Simulation summary

amorphous ternary oxide containing gallium and zinc in a mole ratio of 5 to 1, O vacancy with one H 2.3 Å away (charge 0; as H on metal; the missing O was bonded to 3 Ga; the metals nearest to the vacant site are Ga at 1.8 Å, Ga at 2.0 Å, Ga at 2.2 Å, Ga at 3.1 Å and Zn at 3.4 Å) by HSE06 on r2SCAN geometries (remark: not checked against measurements; a learned potential made the glass; this form is never the stable one in HSE06) → In, Ga and H hyperfine-induced ESR width (SD of the full spectrum about its centre) 79.2 mT, rms width of the whole ESR spectrum from In, Ga and H hyperfine coupling with the dominant nucleus omitted 3.8 mT, participation ratio P of the spin distribution (~170-atom cell, whole cell = 1) 0.027
amorphous ternary oxide containing indium and gallium in a mole ratio of 3 to 1, O vacancy with one H 3.2 Å away (charge 0; as H on metal; the missing O was bonded to 4 In; the metals nearest to the vacant site are In at 1.9 Å, In at 2.0 Å, In at 2.4 Å, In at 3.8 Å and In at 3.8 Å) by r2SCAN (remark: not checked against measurements; a learned potential made the glass; it may ionize in a larger cell; this form is never the stable one in HSE06) → In, Ga and H hyperfine-induced ESR width (SD of the full spectrum about its centre) 408.7 mT, rms width of the whole ESR spectrum from In, Ga and H hyperfine coupling with the dominant nucleus omitted 64.0 mT, participation ratio P of the spin distribution (~180-atom cell, whole cell = 1) 0.061
amorphous indium gallium zinc oxide with an atomic ratio of In:Ga:Zn = 2:3:1, O vacancy holding one H (charge 0; as H on metal; the missing O was bonded to 1 In, 2 Ga and 1 Zn; nearest metals Ga at 1.8 Å, Ga at 2.2 Å, In at 2.4 Å, Zn at 2.9 Å and Ga at 3.6 Å) by HSE06 on r2SCAN geometries (remark: not checked against measurements; a learned potential made the glass; it may ionize in a larger cell; this form is never the stable one in HSE06) → In, Ga and H hyperfine-induced ESR width (SD of the full spectrum about its centre) 132.0 mT, rms width of the whole ESR spectrum from In, Ga and H hyperfine coupling with the dominant nucleus omitted 26.8 mT, participation ratio P of the spin distribution (~170-atom cell, whole cell = 1) 0.035